Simulation summary

PBE+D3(BJ) run on BiSbSe₂Te (R3̄m) finished: hole mass (harmonic mean over directions) = 0.136 m_e
DFT (r2SCAN) run on r-BN (R3m) finished: hole mass (harmonic mean over directions) = 0.943 m_e
PBE+D3 run on CuAgNa₂I₄ (P4̄2m) finished: hole mass (harmonic mean over directions) = 1.141 m_e, shear modulus (Hill average) = 3.05 GPa, Young's modulus (Hill average) = 8.72 GPa
revTPSS run on ordered ZrS₀.₅Se₁.₅ (Cm), nanosheet, 2-layer slab finished: hole mass (harmonic mean over directions) = 0.199 m_e
DFT (r2SCAN) run on BaSrZrSnO6 (I-4) (remark: doubtful) finished: hole mass (harmonic mean over directions) = 1.895 m_e
DFT (PBEsol) run on Ga₂AlIn₃Se₆, nanosheet finished: hole mass (harmonic mean over directions) = 2.732 m_e, energy of mixing from InGaSe2 and InAlSe2 as such sheets = -2.784 meV/atom
DFT (PBE) run on Li₃Na₃Cl₄I₂ (P2/m) finished: hole mass (harmonic mean over directions) = 0.631 m_e
DFT (PBEsol) run on Pb5Se4Te (R-3m) (remark: doubtful: the gap is so narrow that the bands may be inverted) finished: hole mass (harmonic mean over directions) = 0.098 m_e
r²SCAN+D3(BJ) run on Sn2GeSe6 (C2/m) (remark: doubtful: the gap is so narrow that the bands may be inverted) finished: hole mass (harmonic mean over directions) = 0.588 m_e
r²SCAN+D4 run on Bi₃SbS₂Te₄ (Cm) finished: hole mass (harmonic mean over directions) = 0.192 m_e
vdW-DF-cx run on InSbSe₃ (R3m) finished: hole mass (harmonic mean over directions) = 0.374 m_e
DFT (PBEsol) run on LiNCO (Cm) (remark: doubtful) finished: hole mass (harmonic mean over directions) = 2.180 m_e
DFT (PBEsol) run on NbSbO5 (Cmc21) (remark: doubtful) finished: hole mass (harmonic mean over directions) = 3.090 m_e
GLLB-SC run on 4H-gallium(II) selenide, nanosheet, 3-layer slab finished: hole mass (harmonic mean over directions) = 3.634 m_e
PW91 run on ordered Mg₀.₈₇₅Cd₀.₁₂₅S₀.₅Te₀.₂₅Se₀.₂₅ (Pm) finished: hole mass (harmonic mean over directions) = 0.485 m_e
rev-vdW-DF2 run on MoO3-II (P21/m), sheet, 2 layers finished: hole mass (harmonic mean over directions) = 1.194 m_e
vdW-DF-cx run on Na₄BrF₃ (Pm3̄m) finished: hole mass (harmonic mean over directions) = 1.843 m_e, shear modulus (Hill average) = 19.76 GPa, Young's modulus (Hill average) = 48.38 GPa, Poisson's ratio (Hill average) = 0.225, longitudinal speed of sound in a polycrystal = 4.561 km/s, transverse speed of sound in a polycrystal = 2.719 km/s
WC run on In5GaAs2P4 (Pm) finished: hole mass (harmonic mean over directions) = 0.091 m_e
PBE+D3(BJ) run on ordered In₀.₈Ga₀.₂P (Imm2) finished: hole mass (harmonic mean over directions) = 0.152 m_e
RPBE run on HfSiO₄ (hafnium orthosilicate) (Cmmm) finished: hole mass (harmonic mean over directions) = 1.748 m_e
r²SCAN+D3(BJ) run on Sn2GeSi (R3m) (remark: doubtful: the gap is so narrow that the bands may be inverted) finished: hole mass (harmonic mean over directions) = 0.045 m_e
DFT (PBEsol) run on Ti₂N₂O (Cmc2₁) (remark: doubtful) finished: hole mass (harmonic mean over directions) = 1.752 m_e
rev-vdW-DF2 run on β-zirconium nitride chloride, nanosheet, 1L finished: hole mass (harmonic mean over directions) = 3.026 m_e
DFT (r2SCAN) run on ordered Sc₀.₅In₀.₅N (P3m1) finished: hole mass (harmonic mean over directions) = 0.657 m_e